* KGaS2 [C2]: r2SCAN meta-GGA calculated density 2.342 g/cm^3, ⟨dNN⟩ 2.497 Å, cell length a 12.05 Å, cell parameter along the b axis 6.995 Å, c lattice constant 5.986 Å, lattice angle β of the conventional cell 103.6 deg
* BiCN2F [Cmcm]: SevenNet-0 (machine-learned potential) min. optical phonon freq. at Γ (imag. as negative) -49.03 cm-1
* Tl₂PbMo₂O₈ [R3̄m]: MACE-MPA-0 (machine-learned potential) min. optical phonon freq. at Γ (imag. as negative) -46.06 cm-1
* Ga₃Al₂N₂P₃ [Cm]: SevenNet-0 (machine-learned potential) K0 81 GPa
* Ni₅GaP [P4/mmm], +0.8% biaxial strain in the (100) plane: AM05 density of electronic states g(E) within roughly 0.2 eV on either side of the Fermi level 0.186 states/eV per atom
* FeAlO₄ [I4₁md]: DFT (PBEsol) total magnetic moment per atom 0.00 μB per atom
* Ag₂In₂S₃Te [C2]: DFT (PBEsol) G_VRH 15.36 GPa, VRH-averaged elastic modulus E 42.22 GPa, Poisson's ratio (Voigt–Reuss–Hill average) 0.375, polycrystalline longitudinal elastic wave velocity vl 3.776 km s⁻¹, shear sound speed (polycrystalline) 1.690 km s⁻¹
* Hf2Ti2Mn3Ir [Pmmm], -0.8% biaxial strain in the (100) plane: MACE-MPA-0 (machine-learned potential) elastic strain energy 1.749 meV/atom, mean in-plane stress σ∥ (positive = tensile) -2.348 GPa
* LaScRu₂O₆ [R3]: revTPSS total magnetic moment per atom 0.20 μB per atom
* Ta₃NbRu₄ [I4/mmm], -1.6% uniaxial strain along [110]: r2SCAN meta-GGA cell length a 4.282 Å, c lattice constant 13.74 Å, calculated density 13.71 g/cm^3, ⟨dNN⟩ 2.708 Å, shortest center-to-vertex distance in the Ta coordination polyhedron 2.672 Å, maximum first-shell Ta–neighbour separation r_max 3.431 Å
* Cd₃S₂Se [R3m]: r2SCAN meta-GGA c33 89.62 GPa, c44 13.92 GPa, Poisson's ratio (Voigt–Reuss–Hill average) 0.370, polycrystalline longitudinal elastic wave velocity vl 3.960 km s⁻¹, shear sound speed (polycrystalline) 1.797 km s⁻¹, elastic Debye temperature θD 202.3 K
* LiBa₂RuO₆ [Fm3̄m]: DFT-LDA density of electronic states g(E) within roughly 0.2 eV on either side of the Fermi level 0.505 states/eV per atom